Calculated properties

With B3LYP-D4/C-PCM with no outer waters, we obtain for aqueous [Sn(OH)(H2O)5]³⁺ (octahedral, singlet) a d(Sn–OH) of 1.958 Å, a minimum Sn–O(H2O) bond distance of 2.124 Å and a longest Sn–water bond distance of 2.139 Å.